DFT results

We ran PBE0-D3(BJ)//ωB97X-D3(BJ) on the gas-phase dissociative ionization e⁻ + SiF3(NiPr2) → SiF3⁺ + NiPr2 + 2 e⁻ (remark: not checked against measurements) and found that its thermochemical reaction threshold ΔE(0 K) is 13.54 eV.
When a freestanding Hf0.5Zr0.5O2 membrane with (111) faces and 5 cation layers, derived from the polar oIII polymorph (Pca2_1) (polar axis c, Hf and Zr in alternate planes, at -3% biaxial strain, with 1 × (OH⁻ added on the positive face and H⁺ added on the negative face) per 43 Å² cell) is calculated with one-shot HSE06 on r2SCAN+rVV10 orbitals and geometries (remark: not checked against measurements; sensitive to the arrangement of H; the k-mesh can miss a band edge), the ionisation potential at the positive polar surface is 7.35 eV, the IP (P⁻ surface) is 7.28 eV, the electron affinity of the positive polar surface is 1.68 eV, the electron affinity χ of the negatively poled surface is 1.62 eV and the calculated electronic band gap (counting any surface states) is 5.66 eV.
We ran HSE06 on r2SCAN geometries on 4H-SiC (P63mc) with P on 2.08% of the Si sites (1.0×10²¹ cm⁻³) (periodic array of neutral dopants, site beside 4 C (quasi-cubic), at the undoped r2SCAN lattice, site symmetry 3m, no spin-orbit coupling) (remark: this method missed its lab check; another form is close in energy, and other methods may prefer it) and found that its calculated band-gap change ΔEg for jellium electron doping of the pure host to the same carrier concentration is -0.034 eV, its optical effective mass m*_opt of the dopant-free host with as many extra electrons and a uniform neutralizing background is 0.416 m_e and its unscreened ħω_p (undoped host, same electron count, jellium background) is 1.83 eV.
We ran hybrid DFT (HSE06) on S on Si's site next to interstitial O in diamond cubic Si (space group Fd-3m) (charge +1, spin 1/2, about C1 symmetry, nucleus: S with 3 Si at 2.26 to 2.36 Å, part of the defect, 2.93 Å from the atom with the most spin) and found that its ³³S nuclear quadrupole coupling constant is 15.1 MHz, its asymmetry parameter η is 0.49, its Voronoi atomic spin population ρ is 0.062 electrons, its Ns↑ − Ns↓ in the atom's PAW sphere is 0.024 electrons, its atomic p spin population ρp (PAW sphere) is 0.011 electrons and its Nd↑ − Nd↓ in the atom's PAW sphere is 0.003 electrons.
We ran optB88-vdW//rev-vdW-DF2 on the reaction CNH* → NH* + C* on the Si-terminated tetragonal WSi2(112) surface (remark: the same calculation in rev-vdW-DF2 missed its lab check; the surface itself rearranges; the barrier may be too low, as DFT didn't follow the whole path) and found that its activation energy from the adsorbed reactant is 0.91 eV.
When SnBr4 adsorbed on the hydroxylated α-Al2O3 (0001) surface (15.3 bridging OH nm⁻²) (molecular adsorption, coverage 0.73 nm⁻²) is calculated with RPBE-D3//r2SCAN+rVV10 (remark: not checked against measurements; a bond of the surface opens), the adsorbate binding energy Eb (more negative = stronger binding) is -0.76 eV.
When an isolated pair of neutral Zn and Cd atoms (lowest electronic state found, spin-unrestricted) is calculated with scalar-relativistic r2SCAN, the number of unpaired electrons (nα − nβ) at r = 1.4 Å is 2, the number of unpaired electrons (nα − nβ) at r = 1.5 Å is 0.00, the number of unpaired electrons (nα − nβ) at r = 1.6 Å is 0.00, the number of unpaired electrons (nα − nβ) at r = 1.8 Å is 0.00, the number of unpaired electrons (nα − nβ) at r = 2 Å is 0.00 and the number of unpaired electrons (nα − nβ) at r = 2.2 Å is 0.00.
We ran HSE06 on r2SCAN geometries on an O atom (bonded to 2 In and 1 Ga; 3.71 Å from the defect) at an O vacancy (charge +2; the missing O was bonded to 2 In and 2 Zn; nearest metals Zn at 2.3 Å, In at 2.5 Å, Zn at 2.6 Å, In at 3.1 Å and In at 3.3 Å) in amorphous In-Ga-Zn oxide (In:Ga:Zn = 4:2:3) (remark: such values missed their lab check; a learned potential made the glass; the sign means little, as η is near 1) and found that its ¹⁷O QCC (C_Q) is -3.47 MHz.
We ran DFT-PBEsol on NaTaO3 in its perovskite form ((001)-oriented film under +1% biaxial strain, space group P21/m) (remark: not checked against measurements) and found that its wavenumber of the lowest-lying optic mode at the Brillouin-zone centre (20-atom cell, no LO–TO splitting) is 29 1/cm and its highest Γ-point optical phonon frequency (20-atom cell, without LO-TO splitting) is 930 1/cm.
When a suspended (101)-oriented film, 3 nm in thickness, of Al2Cu (space group I4/mcm, tetragonal) (48 atomic layers thick, Al surface and Cu subsurface layers 0.34 Å apart on each side before relaxation, [1-1-1] transport at 300 K, resolved by projection onto atom-centered spheres) is calculated with DFT (r2SCAN), the proportion of the total ballistic conductance G_bal in atomic plane 1 from the top (a plane of aluminum) is 1.5 %, the proportion of the total ballistic conductance G_bal in atomic plane 2 from the top (a plane of copper) is 3.3 %, the proportion of the total ballistic conductance G_bal in atomic plane 3 from the top (a plane of aluminum) is 1.3 %, the proportion of the total ballistic conductance G_bal in atomic plane 4 from the top (a plane of aluminum) is 1.2 %, the proportion of the total ballistic conductance G_bal in atomic plane 5 from the top (a plane of copper) is 3.2 % and the proportion of the total ballistic conductance G_bal in atomic plane 6 from the top (a plane of aluminum) is 1.3 %.
When the gas-phase ion-pair formation e⁻ + In(C5Me5) → In⁺ + C5Me5⁻ + e⁻ is calculated with B2GP-PLYP-D3(BJ)//ωB97X-D3(BJ) (remark: not checked against measurements), the thermochemical reaction threshold ΔE(0 K) is 7.50 eV.
When a suspended (110)-oriented film, 2.9 nm in thickness, of Mo (space group Im-3m, cubic) (13 monolayers) is calculated with DFT (r2SCAN), the separation of atomic planes 1 and 2 from the top after relaxation is 2.124 Å, the separation of atomic planes 2 and 3 from the top after relaxation is 2.243 Å and the separation of atomic planes 3 and 4 from the top after relaxation is 2.232 Å.
We ran DFT (r2SCAN) on a suspended (111)-oriented film, 1.89 nm in thickness, of ScAl3 (space group Pm-3m, cubic) (8 monolayers) (remark: this method missed its lab check on elements' work functions) and found that its work function Φ is 4.38 eV.
We ran scalar-relativistic MP2 on the helium–aluminum neutral-atom pair in isolation (lowest-lying state found, measured from the free-atom dissociation limit) (remark: not checked against measurements) and found that its E_int at R = 0.25 Å is 429.8 eV, its E_int at R = 0.3 Å is 301.8 eV, its E_int at R = 0.35 Å is 224.7 eV, its E_int at R = 0.4 Å is 174.1 eV, its E_int at R = 0.45 Å is 137.1 eV and its E_int at R = 0.5 Å is 108.0 eV.
We ran ωB97M-V/SMD//B3LYP-D4 with no outer waters on the aqueous conversion of [Fe(C6H4O2)(H2O)4] (octahedral, quintet, ligand bound by 2 phenolic O) to [Fe(C6H4O2)(H2O)3] (trigonal bipyramidal, quintet, ligand bound by 2 phenolic O) (balanced by liquid water; ligand, in any protonation state: catecholate) (remark: not checked against measurements) and found that its ΔG⦵ at 25 °C is 4.3 kJ/mol.
We ran PBEsol + transition-state theory with r2SCAN vibrations on substitutional Si on the Pd sublattice paired with a single Pd vacancy in PdSi (space group Pnma, orthorhombic) (remark: the same calculation in r2SCAN missed its lab check on diffusion in compounds; a lower path may exist) and found that its log10 of the defect diffusion coefficient along the a axis in cm²/s at 300 °C is -20.7.